Calculated properties

According to hybrid DFT (HSE06), KCaP3O9 (space group P-6c2) has a theoretical direct band gap of 7.21 eV.

At the r2SCAN+U level, the neutral O vacancy (V_O) in Pb4Ti3TeO13 (space group R3m) (under oxygen-rich conditions) shows a defect formation energy of 2.81 eV.

At the r2SCAN+rVV10 level, Ag6HfF12 (space group R-3) shows a theoretical band gap of 0.00 eV.

According to the study of a defect (r2SCAN, along one configuration coordinate), Nb on Mn's site in 8-MnP4 (space group C2/c) has a FWHM of the defect emission band at room temperature of 0.20 eV and a Huang-Rhys factor of the defect of 2.3.

At the learned potential, on a structure that it relaxed and DFT didn't level, a Pd8InSb2(100) slab (space group C2/m) (slab: large) shows an OH adsorption energy E_ads by machine-learned force field (MLFF-optimised geometry, not re-optimised with DFT) of 0.54 eV, an OOH adsorption energy E_ads by machine-learned force field (MLFF-optimised geometry, not re-optimised with DFT) of 4.13 eV and an OCH3 adsorption energy E_ads by machine-learned force field (MLFF-optimised geometry, not re-optimised with DFT) of 0.35 eV.

According to r2SCAN with independent particles and HSE06's gap, at 589 nm, InAlO3 (space group P63/mmc) (gap: HSE06, wavelength: 589, thickness: 500) has an index of refraction at λ = 589 nm (if hν is below the direct bandgap) of 1.87 and a birefringence at 589 nm (if below the direct band gap) of 0.042.

According to B3LYP, Ag16Al7SiB8NS31 (space group P1) (NM calculation) has an average volume per atom of 19.2 Å³ per atom.

According to DFT (r2SCAN), FeCo6Ga5 (space group P-3m1) has a compression modulus of 193 GPa.